| Compound | Symmetry | Method | Result |
|---|---|---|---|
| Ti2BO | R-3m | DFT (r2SCAN) | ρ 4.99 g/cm^3; ΔE vs. competing phases 55 meV per atom; cohesive energy 6.41 eV/atom; density of states at the Fermi level 0.26 per eV per atom |
| ZnSc3InGa4TiO15 | C2/m | a fit to the RPA's screening (on r2SCAN's bands) | screening parameter 1.39 Å⁻¹ |
| rhombohedral Sc2HfAl2C4 | R-3m | DFT (r2SCAN) | B0 180 GPa |
| monoclinic zinc metavanadate | C2/c | r2SCAN+U+rVV10 | net magnetization 0.00 μB/atom |